DFT results

Sr₂Pt₃GaSi₄ (strontium platinum gallium silicide) [No. 115] by DFT (LDA) => near-Fermi-level density of states (DOS, window half-width ≈ 0.4 eV) 0.378 states/eV per atom
Y-Zn-Al compound Y₄Zn₃Al [No. 47] by r2SCAN+SOC => near-Fermi-level density of states (DOS, window half-width ≈ 0.4 eV) 0.688 states/eV per atom
Sc₂IrO₆ (scandium iridium oxide) [No. 136], neutral Sc antisite on the Ir site, 36-atom simulation cell by hybrid DFT (HSE06) => near-Fermi-level density of states (DOS, window half-width ≈ 0.4 eV) 0.155 states/eV per atom
Ca2Pt3PdAl4 [P-4m2], Ag substituting for Pt (4-fold site), 1 in 12 by r2SCAN+SOC => near-Fermi-level density of states (DOS, window half-width ≈ 0.4 eV) 0.460 states/eV per atom
La₃SnO (lanthanum tin oxide) [No. 166], Cl on the O site, site fraction 1/7 by HSE03 => near-Fermi-level density of states (DOS, window half-width ≈ 0.4 eV) 0.809 states/eV per atom
LaTiSb₂ (lanthanum titanium antimonide) [No. 129], neutral La-site vacancy, 32-atom simulation cell by DFT-PBEsol => near-Fermi-level density of states (DOS, window half-width ≈ 0.4 eV) 0.804 states/eV per atom
HfNbWC₃ (hafnium niobium tungsten carbide) [No. 156] by SG4 => near-Fermi-level density of states (DOS, window half-width ≈ 0.4 eV) 0.340 states/eV per atom
Mg₂Ni₃As (magnesium nickel arsenide) [No. 166], neutral Ni-site vacancy, 24-atom simulation cell by DFT (r2SCAN) => near-Fermi-level density of states (DOS, window half-width ≈ 0.4 eV) 0.476 states/eV per atom
Y-Ga-Al compound YGa₃Al₂ [No. 164], neutral Ga-site vacancy (10-fold site), 36-atom simulation cell by HISS (remark: doubtful) => near-Fermi-level density of states (DOS, window half-width ≈ 0.4 eV) 0.318 states/eV per atom
IrCs₂F₂Br₄ [No. 12], Bi on the Ir site, site fraction 1/4 by DFT-PBEsol (remark: doubtful: the moment doesn't fit the electron count, so bands are partly filled on this k-mesh) => near-Fermi-level density of states (DOS, window half-width ≈ 0.4 eV) 0.456 states/eV per atom, near-EF spin polarization -47.73 %, total spin magnetic moment of the cell 3.862 μ_B, maximum site-projected spin moment 0.632 μ_B
Ru₂YCP [No. 15], Sr on the Y site, site fraction 1/6 by DFT (r2SCAN) => near-Fermi-level density of states (DOS, window half-width ≈ 0.4 eV) 0.372 states/eV per atom
Pd₅Cu₂Sb (palladium copper antimonide) [No. 12], neutral Sb-site vacancy, 32-atom simulation cell by hybrid DFT (HSE06) (remark: doubtful: the average over energy may be far from the value at the Fermi level itself, and can even change the other way) => near-Fermi-level density of states (DOS, window half-width ≈ 0.4 eV) 0.294 states/eV per atom